r2SCAN meta-GGA gives the point defect Ga(In) (site 2 of 4) in In₄HgP₄S in R3m, #160 (1 in 16) a lattice parameter a of 4.158 Å, a cell length c of 51.10 Å, a mean distance between the dopant and its 4 nearest neighbours of 2.410 Å and an atomic volume change ΔΩ/Ω0 of -1.203 %.